First-principles data

| Crystal | Symmetry | System | Method | Remark | Calculated electronic band gap [eV] |
|---|---|---|---|---|---|
| GaAl₄N₅ | R3m, no. 160 | P = 8 GPa | HSE | - | 4.12 |
| AlB2N2P | I-4m2 | +1.5% uniaxial strain along [001] | MS2 | - | 1.58 |
| Na₂MgI₄ | I4/mmm, no. 139 | - | HSE | - | 2.79 |
| SrRhGe3 | I4mm | at 5 GPa | HSE | - | 0.00 |
| Ni₂Te | Cmcm, no. 63 | (010) biaxial strain, ε∥ = +1.5%, ε⊥ = 0 | rMS-RPBEl | - | 0.00 |
| K₂MnH₅ | P4/mmm, no. 123 | - | WC | not the ground state | 0.00 |
| Be₂SnGeAs₄ | I4̄, no. 82 | - | GLLB-SC | - | 1.18 |
| carbon disulfide | Cmce, no. 64 | P = 6 GPa | SOGGA | - | 1.96 |
| Mg₂AuAs | Fm3̄m, no. 225 | - | GGA-PBEsol | - | 0.00 |
| AgHg₂BS₄ | Pmn2₁, no. 31 | - | PBEsol+D3(BJ) | - | 0.85 |
| MnC2N2SeS | Cm | - | GW (G0W0@HSE06) | not the ground state | 4.48 |
| Nb3VCN2 | Immm | - | HSE | - | 0.00 |